First-principles data

| Compound | Case | Theory | Remark | Result |
|---|---|---|---|---|
| amorphous oxide with a metal composition of In:Ga:Zn = 1:3:6 | O atom (of a hydroxyl; neighbours Ga at 1.87 Å (which has 4 O), Zn at 2.00 Å (4 O); H at 1.001 Å; 1.0 Å from the defect) at interstitial H (charge -1; as a hydroxyl; nearest metals Ga at 2.5 Å, Zn at 2.5 Å, In at 3.0 Å, In at 3.0 Å and Ga at 3.0 Å) | LAK on r2SCAN geometries | such values missed their lab check; a learned potential made the glass; it may ionize in a larger cell; metals trap two of the electrons, and in HSE06 such forms are almost never as stable as charge +1; the sign means little, as η is near 1 | ¹⁷O quadrupolar coupling constant C_Q -5.11 MHz; η (EFG) 0.92 |
| amorphous InGaO_x (In/Ga = 1/1) | O atom (bonded to 1 In and 2 Ga at 1.83 to 2.14 Å), undefected host, quenched structure no. 5 | HSE06 on r2SCAN geometries | such values missed their lab check; a learned potential made the glass | ¹⁷O quadrupolar coupling constant C_Q 5.72 MHz |
| amorphous Ga-Zn oxide (Ga:Zn = 5:1) | O atom (bonded to 2 Ga and 1 Zn; to 3 Ga and 1 Zn without the defect; 3.62 Å from the defect) at an O vacancy (charge +2; the missing O was bonded to 3 Ga; nearest metals Ga at 2.2 Å, Ga at 2.5 Å, Ga at 2.6 Å, Ga at 3.1 Å and Zn at 3.1 Å) | HSE06 on r2SCAN geometries | such values missed their lab check; a learned potential made the glass | ¹⁷O quadrupolar coupling constant C_Q 3.46 MHz |
| amorphous oxide with a metal composition of In:Ga:Zn = 2:2:1 | O atom (bonded to 3 In; 3.62 Å from the defect) at interstitial H (charge -1; as a hydroxyl; nearest metals In at 2.6 Å, Ga at 2.7 Å, In at 2.8 Å, Ga at 2.8 Å and In at 2.8 Å) | LAK on r2SCAN geometries | such values missed their lab check; a learned potential made the glass; metals trap two of the electrons, and in HSE06 such forms are almost never as stable as charge +1; includes a lasting rearrangement of the glass | ¹⁷O quadrupolar coupling constant C_Q 4.78 MHz |
| amorphous oxide with a metal composition of In:Ga:Zn = 2:1:2 | O atom (bonded to 1 In, 1 Ga and 1 Zn; 2.96 Å from the defect) at interstitial H (charge +1; as a hydroxyl; nearest metals Ga at 2.4 Å, Zn at 2.4 Å, Ga at 2.9 Å, Zn at 3.0 Å and In at 3.3 Å) | HSE06 on r2SCAN geometries | such values missed their lab check; a learned potential made the glass | ¹⁷O quadrupolar coupling constant C_Q 5.40 MHz |
| amorphous oxide with a metal composition of In:Ga:Zn = 3:2:1 | O atom (bonded to 1 In, 1 Ga and 1 Zn at 1.83 to 2.25 Å), undefected host, quenched structure no. 4 | HSE06 on r2SCAN geometries | such values missed their lab check; a learned potential made the glass | ¹⁷O quadrupolar coupling constant C_Q 5.39 MHz |
| low-density a-InGaZnO$_4$ model with ρ = 5.24 g·cm⁻³ | O atom (bonded to 2 In and 1 Zn; 3.98 Å from the defect) at interstitial H (charge +1; as a hydroxyl; nearest metals Zn at 2.4 Å, Zn at 2.4 Å, Zn at 2.7 Å, In at 2.8 Å and Ga at 2.9 Å) | r2SCAN | such values missed their lab check; a learned potential made the glass; includes a lasting rearrangement of the glass | ¹⁷O quadrupolar coupling constant C_Q 5.15 MHz; η (EFG) 0.34 |
| amorphous GaZnO_x (Ga/Zn = 1/5) | O atom (bonded to 4 Zn; 3.83 Å from the defect) at interstitial H (charge -1; as a hydroxyl; nearest metals Zn at 2.3 Å, Zn at 2.5 Å, Zn at 2.8 Å, Zn at 3.0 Å and Zn at 3.4 Å) | LAK on r2SCAN geometries | such values missed their lab check; a learned potential made the glass; metals trap two of the electrons, and in HSE06 such forms are almost never as stable as charge +1; includes a lasting rearrangement of the glass | ¹⁷O quadrupolar coupling constant C_Q -2.02 MHz |
| In$_2$O$_3$ in the amorphous phase | O atom (bonded to 3 In; 3.45 Å from the defect) at an O vacancy holding two H (charge +2; as one H on metal and a hydroxyl; the missing O was bonded to 3 In; nearest metals In at 2.2 Å, In at 2.3 Å, In at 2.4 Å, In at 3.2 Å and In at 3.2 Å) | LAK on r2SCAN geometries | such values missed their lab check; a learned potential made the glass | ¹⁷O quadrupolar coupling constant C_Q 5.64 MHz |
| amorphous In-Zn oxide (In:Zn = 5:1) | O atom (bonded to 4 In; 3.46 Å from the defect) at an O vacancy holding two H (charge +2; as one H on metal and a hydroxyl; the missing O was bonded to 2 In and 1 Zn; nearest metals Zn at 1.8 Å, In at 2.2 Å, In at 2.5 Å, In at 3.4 Å and In at 3.4 Å) | r2SCAN | such values missed their lab check; a learned potential made the glass | ¹⁷O quadrupolar coupling constant C_Q -1.61 MHz; η (EFG) 0.70 |
| amorphous InGaO_x (In/Ga = 1/2) | O atom (bonded to 2 In and 2 Ga; to 2 In and 1 Ga without the defect; 2.61 Å from the defect) at interstitial H (charge -1; as H on metal; nearest metals In at 1.8 Å, Ga at 1.9 Å, Ga at 2.6 Å, In at 2.7 Å and Ga at 3.2 Å) | LAK on r2SCAN geometries | such values missed their lab check; a learned potential made the glass; usually not the lowest form at this charge | ¹⁷O quadrupolar coupling constant C_Q 2.92 MHz |
| amorphous GaZnO_x (Ga/Zn = 1/1) | O atom (bonded to 2 Ga and 2 Zn; 3.74 Å from the defect) at interstitial H (charge -1; as a hydroxyl; nearest metals Ga at 2.5 Å, Zn at 2.6 Å, Zn at 2.8 Å, Zn at 2.8 Å and Ga at 3.1 Å) | r2SCAN | such values missed their lab check; a learned potential made the glass; metals trap two of the electrons; includes a lasting rearrangement of the glass; the sign means little, as η is near 1 | ¹⁷O quadrupolar coupling constant C_Q 1.80 MHz; η (EFG) 0.97 |